Computed values

| compound | symmetry | case | method | shear modulus [GPa] | Young's modulus [GPa] |
|---|---|---|---|---|---|
| ScMgCuHg | P4/nmm, No. 129 | ISPIN = 1 | r²SCAN | 37 | 96 |
| ScNi4Sn | F-43m, No. 216 | - | r²SCAN | 66 | 175 |
| YTa2N2 | R-3m | - | r²SCAN | 130.5 | 333 |
| Sc3Si5 | P-62m, No. 189 | - | r²SCAN | 78.9 | 188 |